formula & symmetry & system & theory & result & lab value \\
\hline
KBiTi2O6 & Pmm2 & at 7.5 GPa & GGA-PBEsol & a 3.821 Å; b 7.704 Å; lattice constant c 3.938 Å; mass density 6.299 g/cm^3; average nearest-neighbor distance 1.994 Å; average of the 6 shortest interatomic distances from the Ti site 1.952 Å & K0.5Bi0.5TiO3 (alloy, tetragonal, P4mm) at ambient pressure: density 5.77 g/cm³ (ceramic, 298 K, X-ray density, powder XRD Rietveld) \\
monoclinic InAuS₃ (indium gold sulfide) & C2/c & +2.4% biaxial strain in the (100) plane & GGA-PBE & a 5.331 Å; b 12.41 Å; lattice constant c 7.590 Å; mass density 5.723 g/cm^3; average nearest-neighbor distance 2.426 Å; shortest center-to-vertex distance in the In coordination polyhedron 2.589 Å & - \\
monoclinic Pt₂Pd₂GeSi₃ & Pm & -4.5% biaxial strain in the (001) plane & LDA & a 5.315 Å; b 3.399 Å; lattice constant c 6.303 Å; mass density 11.08 g/cm^3; average nearest-neighbor distance 2.394 Å; shortest center-to-vertex distance in the Ge coordination polyhedron 2.469 Å & - \\
rhombohedral ZrTi₆N₇ (zirconium titanium nitride) & R3̄m & at 5 GPa & GGA-PBE & a 3.024 Å; lattice constant c 51.88 Å; mass density 5.779 g/cm^3; average nearest-neighbor distance 2.127 Å; shortest center-to-vertex distance in the N coordination polyhedron 2.110 Å; first-shell N bond distance (max.) 2.245 Å & - \\